BiMoN3 [Ama2, #40] was studied in evGW0@r2SCAN, where its threshold energy for strong absorption (10 per micrometer) equals 1.966 eV, its reflectivity at 589 nm equals 38.47 %, its 589 nm refractive index equals 4.043, its Im(ñ) at 589 nm equals 0.922, its 193 nm refractive index equals 2.128 and its Im(ñ) at 193 nm equals 1.910.